fcc Ca (Fm-3m); AM05; DOS within ~0.2 eV of EF 1.292 states/eV per atom; average Fermi velocity 3.690 10⁵ m/s
ordered Si₀.₅Sn₀.₅ (P-3m1, No. 164); GGA-PBEsol; DOS within ~0.2 eV of EF 0.306 states/eV per atom; average Fermi velocity 4.366 10⁵ m/s
Sc₄IrPtGa₂ (R-3m, No. 166), +1.6% biaxial strain parallel to (0001); GGA-PBE; DOS within ~0.2 eV of EF 0.491 states/eV per atom
PdCd2Al (Pm); WC; DOS within ~0.2 eV of EF 0.356 states/eV per atom